isolated Cl adatom on an unsupported 1T-SnS$_{2}$ monolayer was studied in r2SCAN+rVV10, where its favoured charge state q for E$_{F}$ in the middle of the gap equals 1 e. Within ωB97X-D3(BJ), gaseous (CF3CO)2O⁻ (doublet, anion of: trifluoroacetic anhydride) is found to have a least positive Hirshfeld partial charge among the fluorine atoms of -0.13 e, a Hirshfeld charge of the most positive fluorine atom of -0.09 e, a least positive Hirshfeld partial charge among the carbon atoms of -0.05 e, a Hirshfeld charge of the most positive carbon atom of 0.20 e, a least positive Hirshfeld partial charge among the oxygen atoms of -0.37 e and a Hirshfeld charge of the most positive oxygen atom of -0.17 e. The reaction Hf-O + H2O → Hf-OH + H-O of one molecule with one Hf-O bond in amorphous Hf2Si2O5N2 (at one 2.21 Å bond picked for a low transition state, with the attacked Hf bonded to 6 O, and the leaving O to 3 Hf at angles of 99° and 137° to the bond, at the transition state) was studied in r2SCAN+rVV10 (remark: a learned potential made the glass; other bonds change too; the attacked bond doesn't fully break), where its partial charge of the attacked hafnium from Bader analysis equals 2.63 e, its partial charge (Bader) on the leaving O equals -1.32 e, its atoms-in-molecules (AIM) net charge of the molecule's oxygen equals -1.32 e and its AIM charge on the hydrogen atom being transferred equals 0.62 e. Within LDA, orthorhombic Pca2₁ Hf$_{0.5}$Zr$_{0.5}$O$_{2}$ ((111) epitaxial film, +1% biaxial strain, alloy modeled by one Hf$_{16}$Zr$_{16}$O$_{64}$ SQS) (remark: not checked against measurements) is found to have an ε$_{r}$^S (static, mean) of 23.7, a low-frequency dielectric constant along the growth direction at constant strain of 23.1, a tr(ε$_{∞}$)/3 of 5.33, an ε$_{aa}$(0) at fixed strain, a being the long axis of 20.7, a static dielectric constant along b at fixed strain of 26.2 and a static relative permittivity ε$_{r}$ along the polar c-axis at constant strain of 24.0. Tris(acetylacetonato)iridium adsorbed on a full inhibitor layer of (dimethylamino)trimethylsilane (bound by SiMe3(NMe2) + H* → SiC3H9* + C2H7N; 2.8 per nm²) on amorphous SiO$_{2}$ with 4.1 OH per 100 Å² of surface (supercell area 1.45 nm², p$_{gas}$ = 10 Pa) was studied in transition-state theory on ωB97M-V//r2SCAN+rVV10 (remark: not checked against measurements; crowded by its periodic images; one patch of a glass that a learned potential made; the slab has a lower form; with estimated vibrations), where its log10 of the equilibrium fractional coverage of the molecular (non-dissociated) precursor state at 250 °C, ignoring its reactions equals -6.3. Within PBE0-D3(BJ)/SMD//B3LYP-D4, Si–N bond cleavage in Si(OSiH$_{3}$)(NH$_{2}$)$_{2}$-NHSiH$_{3}$ (silicon oxynitride cluster model) by H2O in aqueous solution (associative pathway in pure water, 3 extra explicit H2O) (remark: this method missed its lab check; ωB97M-V's Si-N barriers are far below those from measured etch rates) is found to have a Gibbs energy of activation at 25 °C taken as the largest increase from the reactants or any preceding minimum of 74.7 kJ/mol and a log10 of the Eyring rate constant per bond (s⁻¹) in pure water at 25 °C of -0.3. The reaction Si-Si + HF → Si-F + H-Si of one molecule with one Si-Si bond in amorphous SiOₓ with x = 1.5 (modelled as Si44O66) (at one 2.33 Å bond picked as typical, with the attacked Si bonded to 1 O and 3 Si, and the leaving Si to 3 O and 1 Si at angles of 105°, 110° and 115° to the bond) was studied in r2SCAN on r2SCAN+rVV10 geometries (remark: not checked against measurements; the glass is a bond-switching model), where its ΔE(free molecule + empty glass → pre-reaction complex) equals 0.14 eV. the Si-H oxidation step for SiGe in aqueous PAA (peracetic acid) modeled with the SiH$_{2}$(GeH$_{3}$)-H cluster (1 M etchant, +3 explicit H2O, multi-step oxidation) was studied in r2SCAN-D4/SMD//B3LYP-D4 (remark: this method missed its lab check), where its Gibbs free energy of the reactant complex relative to the separated reactants at 25 °C equals 24.7 kJ/mol, its Gibbs energy of the addition intermediate at 25 °C measured from the isolated reactants equals 75.6 kJ/mol, its ΔG‡ of TS2 for H transfer with O–H formation, Si–H cleavage and O–O cleavage at 25 °C, measured from the separated reactants equals 85.2 kJ/mol and its relative free energy of the product complex (PC) at 25 °C, with the sum of the isolated reactants set to zero equals -389.3 kJ/mol. Within LAK on r2SCAN geometries, an O atom (of a hydroxyl; neighbours In at 2.14 Å (which has 6 O), In at 2.18 Å (6 O), In at 2.22 Å (6 O); H at 1.020 Å; 1.02 Å from the defect) at interstitial H (charge -1; as a hydroxyl; nearest metals Zn at 2.4 Å, Zn at 2.6 Å, Ga at 2.7 Å, In at 2.8 Å and In at 2.8 Å) in amorphous oxide with a metal composition of In:Ga:Zn = 4:2:3 (remark: such values missed their lab check; a learned potential made the glass; metals trap two of the electrons, and in HSE06 such forms are almost never as stable as charge +1) is found to have a ¹⁷O quadrupole coupling C_Q (eQV_zz/h) of -3.86 MHz and an electric field gradient asymmetry parameter of 0.33. Within HSE06, an O vacancy plus added NH near the interface between amorphous Al$_{2}$O$_{3}$ and the amorphous InGaZnO$_{4}$ beneath it (0.7 Å deep in a-InGaZnO$_{4}$, measured from interface 2) (remark: one site in one model) is found to have a net spin magnetic moment in charge state 0 of 0.00 Bohr magnetons. O-site vacancy in amorphous quaternary In–Ga–Zn–O, In:Ga:Zn = 1:3:6 (realization no. 2 of the 154-atom cell) was studied in HSE06 (relaxed in HSE06) + transition-state theory with r2SCAN prefactors (remark: a learned potential made the glass; not checked against measurements; corrected for the glass's own relaxation), where its defect diffusivity at 100 °C in charge state +2, as log10(D in cm²/s) equals -25.3, its defect diffusivity at 200 °C in charge state +2, as log10(D in cm²/s) equals -20.0, its defect diffusivity at 300 °C in charge state +2, as log10(D in cm²/s) equals -16.6 and its defect diffusivity at 400 °C in charge state +2, as log10(D in cm²/s) equals -14.3. Within r2SCAN+rVV10, polar Pca2₁ HfO$_{2}$ with cation-site Nb and anion-site N fractions of 3.12% and 1.56% respectively (zero external stress, one special quasi-random Hf$_{31}$NbO$_{63}$N cell, domain-wall-free switching with interchange of the spacer and polar layers) (remark: another path to the same state is lower) is found to have a V$_{TS}$ per cation of 35.11 Å^3 and a computed VBM–CBM gap (at the transition state) of 3.9 eV. Within LDA, polar o-phase ZrO$_{2}$ (Pca2_1) doped with Al on 6.25% of cation sites, with 1.56% of the O sites vacant for charge compensation and a further 3.12% vacant uncompensated (zero stress, single Zr$_{30}$Al$_{2}$O$_{61}$ SQS, single domain, axis 1 ∥ long axis, axis 3 ∥ P (fluorite reference)) (remark: not checked against measurements) is found to have a piezoelectric stress coefficient e$_{33}$ of -1.32 C m⁻², a piezoelectric stress coefficient e$_{31}$ of -0.06 C m⁻², a piezoelectric stress coefficient e$_{32}$ of -1.20 C m⁻², a piezoelectric stress coefficient e$_{15}$ of 0.03 C m⁻² and a piezoelectric stress coefficient e$_{24}$ of 1.09 C m⁻². Within HSE06, interstitial H in zinc-blende SiGe (F-43m) (an ordered alloy, charge 0, spin 1/2, about C3v symmetry, nucleus: Ge with 4 Si at 2.41 to 2.75 Å, with the most spin) (remark: this charge is never the stable one; probably depends on the cell's size; sensitive to the k-mesh; the isotropic part lacks core polarization) is found to have an isotropic component of the germanium-73 hyperfine tensor of -66.7 MHz and a ⁷³Ge dipolar hyperfine constant T (A∥ = a$_{iso}$ + 2T) of -11.8 MHz. Within r2SCAN, amorphous Ta75Si25 (remark: not checked against measurements; a learned potential made the glass) is found to have a density of 13.92 g/cm³ and a rough bulk modulus of 210 GPa. PdAl$_{2}$ (Fm$\bar{3}$m, #225) (DFT-r2SCAN optimised crystal structure) was studied in r2SCAN + spin-orbit coupling + Boltzmann transport with a constant relaxation time (remark: the same calculation in r2SCAN missed its lab check on Hall coefficients for a constant mean free path), where its normal Hall coefficient at 295 K (low field, negative for n-type conduction) equals 0.727 ×10⁻¹⁰ m³/C. the reaction TiF4* + Si* → TiF3* + SiF* on Si-terminated C49-TiSi2(021) (axes a < c < b) was studied in optB88-vdW//rev-vdW-DF2 (remark: the same calculation in rev-vdW-DF2 missed its lab check; DFT didn't follow the whole path), where its energy barrier measured from the isolated adsorbed reactants equals 0.27 eV. Within PBEsol, $\mathrm{V_{Mg}}$-mediated $\mathrm{Na_{Mg}}$ diffusion in B1 MgO (path: the lowest for long-range travel, charge -3) (remark: the pair may not be bound; not checked against measurements) is found to have a barrier height for migration of 1.64 eV. gaseous InMe(OH)2 was studied in PBE0-D3(BJ), where its permanent electric dipole moment equals 0.69 D, its HOMO energy, E$_{HOMO}$ equals -8.18 eV, its computed HOMO–LUMO gap equals 6.93 eV, its zero-point vibrational energy (ZPVE) equals 161.8 kJ/mol, its standard entropy S° at 298 K equals 359 J/(mol K) and its harmonic ν̃ of the most intense IR band equals 322 1/cm. cyclo[CCCHCHCHCH]* → CCHCHCHCHC* on Ru(10$\bar{1}$1) was studied in rev-vdW-DF2 (remark: not checked against measurements), where its reaction energy at infinite separation of the adsorbed species equals -0.62 eV. Within r2SCAN, molecular O$_{2}$ trapped interstitially in an amorphous In/Ga/Zn oxide, In:Ga:Zn = 3:1:2 (at a site beside a void where it rests at charge 0 as a triplet O2 molecule, with O bonded to In at 2.64 Å, and O bonded to In at 2.53 Å, In at 2.59 Å) (remark: a learned potential made the glass; not checked against measurements, and a related check on crystals missed; one site in one model) is found to have an effective electron–electron correlation energy U of -0.21 eV. TiO$_{2}$ (anatase, 8 f.u.) with Ti partially replaced by 1 Zn and 2 Sb (most stable of the configurations tested, unstressed, P2 space group, axes in the ideal anatase setting with a ≤ b) was studied in r2SCAN+rVV10 (remark: this method missed its lab check), where its frequency of the a-polarised soft phonon equals 134 1/cm, its b-axis soft-mode frequency equals 134 1/cm, its c-axis soft-mode frequency equals 326 1/cm, its soft-mode fraction of the ionic dielectric constant along a equals 0.15, its ratio of the soft-mode dielectric strength to the ionic permittivity along b equals 0.15 and its proportion of the ionic dielectric response along c arising from the soft phonon equals 0.32. Within r2SCAN+rVV10, layered hexagonal AlN alloyed with Sc (16.7% of the cation sublattice), flat layers imposed (in-plane lattice fixed to that of wurtzite (0001) at +2% biaxial strain, one Al$_{40}$Sc$_{8}$N$_{48}$ special quasirandom structure) (remark: not checked against measurements) is found to have a total energy difference with respect to the wurtzite-phase film of 194.4 meV per formula unit. the gas-phase silylation Ir(acac)(CO)2 + Si2H6 → Ir(SiH3)(CO)2 + SiH3OC(CH3)(CHC(CH3)(O)) (acac: acetylacetonate) was studied in r2SCAN-D4//ωB97X-D3(BJ) (remark: not checked against measurements), where its ΔH$_{r}$(T = 298 K) equals 102.2 kJ/mol.